Calculations on the nitrogen monovacancy (V_N) in InN (charge +3) with DFT (PBEsol) (remark: a lower structure may have been missed; this charge state may not be the stable one) yield a radial distance r from the vacancy site to each of the 3 nearest In atoms of 2.51 Å and a distance of the 4th nearest indium atom from the vacant lattice site of 2.61 Å.
With DFT (PBEsol), we obtain for a vacancy on O's site in bixbyite In2O3 (Ia-3) (neutral) (remark: a lower structure may have been missed; this charge state may not be the stable one) a distance from the vacancy to the nearest In atom of 2.16 Å, a vacancy–In distance (2nd nearest In atom) of 2.26 Å, a distance from the vacancy to the 3rd nearest In atom of 2.32 Å, a distance of the 4th nearest indium atom from the vacant lattice site of 2.35 Å and a radial distance r from the vacancy site to each of the 2 nearest O atoms of 2.68 Å.
Calculations on the arsenic monovacancy (V_As) in AsIn (charge +1) with r2SCAN meta-GGA (remark: a lower structure may have been missed; this charge state may not be the stable one) yield a radial distance r from the vacancy site to each of the 2 nearest In atoms of 2.16 Å and a d(vac–In) for the 3rd–4th nearest In atoms of 3.09 Å.